DFT results

Compound, Space group, Method, Result
C32H28Cl2CuN4, P-1, DFT-HSE06, largest magnitude of the magnetisation integrated over one Cu-centred atomic sphere 0.66 Bohr magnetons
Ti2Rh5Pt, Pbam, DFT-r2SCAN, average Bader charge of Ti 1.58 e; average Bader charge of Rh -0.46 e; average Bader charge of Pt -0.84 e
FeTh₂S₅, C2/c, DFT-HSE06, theoretical band gap 2.5 eV
Hf₃Cu₂Au, P4mm, DFT-r2SCAN, Hf 5d electron count per atom (filled states) 3.1; Hf 5d-band center vs. EF (occupied states) -2.03 eV; Cu 3d electron count per atom (filled states) 9.7; Cu 3d-band center vs. EF (occupied states) -3.35 eV; Au 5d electron count per atom (filled states) 9.5; Au 5d-band center vs. EF (occupied states) -5.67 eV
NiIrO4, P2/c, r2SCAN+U, me* (DOS) 5.0 m_e; effective density of states at the conduction band edge at room temperature 2.8e+20 cm^-3; gap to the next-higher conduction band in the same spin channel 0.22 eV; hole effective mass mp* 4.1 m_e; hole DOS effective mass 6.8 m_e; effective density of states in the valence band at room temperature 4.4e+20 cm^-3
Rb₂Zn₅As₄, Cmcm, DFT-r2SCAN, bulk modulus 51 GPa
Ag₂MgInSe₄, I4̄, r2SCAN+rVV10, formation enthalpy -0.6 eV/atom
CaMg9Ag3, C2/m, DFT-r2SCAN, Im ε_inter at ħω = 0.5 eV 148; Im ε_inter at ħω = 0.75 eV 66; Im ε_inter at ħω = 1 eV 36; Im ε_inter at ħω = 1.25 eV 22; Im ε_inter at ħω = 1.5 eV 16; Im ε_inter at ħω = 2 eV 11
Ba2SrPd2, Immm, DFT-r2SCAN, spectral width of the hyperbolic regime 0.00 eV; average interband ε₂ between 800 and 2500 nm 20
HfPd₆Au₂, P4₂/mnm, DFT-r2SCAN, average interband ε₂ between 800 and 2500 nm 28
CaLa₂Au₂, P4/mbm, DFT-r2SCAN, "CIELAB lightness 82; redness (a*) -2; CIELAB b* (+ yellow, − blue) 11; chroma C* 11"
BaFeO₄, Pnma, r2SCAN+U, net magnetic moment μ 0.0 μB per atom